r2SCAN+rVV10 gives Gd$_2$O$_3$ (110) with an Er (0001) overlayer (remark: this method failed a lab check: work of separation) a work of separation (WoS) of 1.89 J/m2.